compound, symmetry, system, functional, remark, result
MgVO3, Cmcm, +1.6% biaxial strain in the (100) plane, hybrid DFT (HSE06), -, net magnetization 0.2 μB per atom
ZrOs₂Sn, #225, -, DFT-LDA, doubtful: the gap is so narrow that the bands may be inverted, electron band mass 0.52 m_e